First-principles data

Formula & Symmetry & System & Theory & Remark & Magnetization M [μB/atom] \\
\hline
RhFeReGe & F$\bar{4}$3m & - & WC & - & 0.67 \\
Ni$_8$CoFe$_3$ & Cmmm & +0.5% (001) biaxial strain & mBEEF & - & 1.39 \\
KFeF6 & R-3 & - & DD-r²SCANH & - & 0.38 \\
CuIr$_4$MnGe$_2$ & P4/mmm & - & r2SCAN & not the ground state; doubtful & 0.00 \\
KGdTe2 & R-3m & - & LDA & - & 1.75 \\
PbFe$_6$Si & R$\bar{3}$m & - & WC & - & 1.39 \\
NbPt2Ni & I4/mmm & on the lattice of HfPt2Ni & r2SCAN & - & 0.00 \\
CuAgNi$_4$ & Amm2 & - & r²SCAN+rVV10 & - & 0.40 \\
MnCuSr$_2$O$_3$Se & P4/nmm & - & HSE03 & - & 0.51 \\
TiCo4Ir3 & I4/mmm & at 9 GPa & r2SCAN & doubtful & 1.13 \\
Cr$_2$TaHfC$_4$ & R$\bar{3}$m & - & AM05 & - & 0.32 \\
FeAlAg$_2$Cl$_6$I$_2$ & P1 & magnetic ordering: ferromagnetic & HLE17 & - & 0.42 \\
C$_{10}$H$_{24}$Cu$_2$N$_4$O$_8$ & P$\bar{1}$ & - & LDA & not the ground state & 0.00 \\
BaCoO2 & Cmme & - & PBEsol & - & 0.00 \\
CrLa$_2$MgO$_6$ & R$\bar{3}$ & +1.6% (0001) biaxial strain & LDA & - & 0.20 \\
Mn6S4SeTe & Cm & on the lattice of Cd6S4SeTe & LDA & - & 2.49 \\